First-principles data

r2SCAN+D3(BJ) predicts that a gallium-on-zinc substitution (GaZn) (site 2 of 4) in BeZn4Se3Te2 (space group Imm2) (1 in 12) has a substitution energy of 1.55 eV. r2SCAN+D4 predicts that Br substituting for S (site 3 of 5) in Mg4Zn4S5Te3 (space group P3m1) (1 in 15) has a substitution energy of 1.46 eV. SCAN+rVV10 predicts that Te substituting for Al in MgAl2O4 (space group Cmcm) (1 in 12) (remark: doubtful: it includes the strain energy of another functional's geometry) has a substitution energy of 10.59 eV. WC predicts that a calcium-on-lanthanum substitution (CaLa) (next to 4 Fe and 10 Sn) in La3Fe2Sn7 (space group P2/m) (1 in 6) (remark: doubtful: it includes the strain energy of another functional's geometry) has a substitution energy of 0.66 eV. hybrid DFT (HSE06) predicts that a zinc-on-gold substitution (ZnAu) in CrPd9Au2 (space group P4/mmm) (1 in 4) (remark: not the ground state; doubtful) has a substitution energy of -1.33 eV. DFT (r2SCAN) gives a tin-on-indium substitution (SnIn) in InGaBAs3 (space group Imm2) (1 in 5) a substitution energy of 1.10 eV. DFT (r2SCAN) gives Si substituting for Sb in La3Sb (space group Pm-3m) (1 in 8) a substitution energy of 1.53 eV. rVV10 predicts that a tellurium-on-selenium substitution (TeSe) in Zr3S5Se (space group P1) (1 in 4) has a substitution energy of 0.84 eV. DFT (PBEsol) gives Ga substituting for Al in InAlAsSb (space group R3m) (1 in 7) a substitution energy of 0.07 eV. r2SCAN+rVV10 predicts that a cobalt-on-platinum substitution (CoPt) (12-fold site) in Ti5Pt3 (space group P-4m2) (1 in 12) has a substitution energy of 1.97 eV. PET-MAD-S 1.6 (machine-learned potential) gives a silver-on-mercury substitution (AgHg) (next to 4 Te) in Hg2SeTe (space group R3m) (1 in 16) a substitution energy of 0.50 eV. DFT (r2SCAN) gives a sulfur-on-arsenic substitution (SAs) (site 1 of 3) in AgSn2As3 (space group Cc) (1 in 18) a substitution energy of 0.16 eV.